Computed values

Compound; Space group; Case; Functional; Surface energy per unit area [J/m^2]
W2NiOsB2; Pmn21; (011) face, non-spin-polarized; DFT-r2SCAN; 3.17
Ca3V2O8; Fddd; (100) surface; DFT-r2SCAN; 1.13
titanium disilicide (TiSi2); I41/amd; (110) face; DFT-r2SCAN; 1.69
HgIn14Ge6S28; P-1; (001) face; DFT-r2SCAN; 0.21